Calculations on the [Cu(C3H10N2)(H2O)3]²⁺ complex in water (square pyramidal, doublet, ligand bound by 2 amine N; ligand, in any protonation state: 1,3-diaminopropane) with B3LYP-D4/C-PCM with no outer waters (remark: a structure keeps a stray imaginary mode) yield a copper–amine nitrogen bond length of 2.011 Å, a d_min(Cu–OH2) of 2.064 Å and a greatest copper–oxygen bond length to an aqua ligand of 2.270 Å.
Calculations on the [Cu(C2H7NO)(H2O)4]²⁺ complex in water (octahedral, doublet, ligand bound by 1 alcohol OH and 1 amine N, protonated at coordinated alcohol O; ligand, in any protonation state: ethanolamine) with B3LYP-D4/C-PCM with no outer waters yield a copper–amine nitrogen bond length of 1.991 Å, a bond length from Cu to the ligand's alcohol OH of 2.099 Å, a d_min(Cu–OH2) of 2.018 Å and a greatest copper–oxygen bond length to an aqua ligand of 2.322 Å.